DFT results

Crystal  Symmetry  System  Theory  Result
HgGe2SnSe4  Cmmm  on the lattice of HgGe2SnS4  PBEsol  D(E) averaged from about 0.2 eV below to about 0.2 eV above E<sub>F</sub> 0.294 states/eV per atom
cubic HfFe<sub>4</sub>Pd  F-43m  -  PBEsol  single-crystal elastic constant C44 114.4 GPa; largest atomic spin magnetic moment 1.935 Bohr magnetons; isotropic Poisson ratio (VRH) 0.271; polycrystalline longitudinal sound velocity 5.389 km/s; transverse elastic wave velocity in the polycrystal 3.019 km/s; θ<sub>D</sub> from elastic constants 427.3 K